Formula	Symmetry	Case	Theory	Remark	Result
U2Cu4As5	I4/mmm	(101) surface, 3.9 Å film	PBEsol	-	density of states within about 0.2 eV of the Fermi energy 1.461 states/eV per atom; degree of spin polarisation around E_F 72.05 %; max. atomic spin moment m_s 1.173 Bohr magnetons
Mn5Nb4V	P4/mmm	(110) facet, slab thickness = 4.2 Å	r²SCAN	doubtful	density of states within about 0.2 eV of the Fermi energy 0.840 states/eV per atom; degree of spin polarisation around E_F -22.70 %; max. atomic spin moment m_s 3.191 Bohr magnetons
AlW	Fd-3m	(111) facet, slab thickness = 10.8 Å	HSE03	-	density of states within about 0.2 eV of the Fermi energy 0.356 states/eV per atom
Pd4P	I41/a	(110) surface, 3.6 Å film	r2SCAN+rVV10	-	density of states within about 0.2 eV of the Fermi energy 0.561 states/eV per atom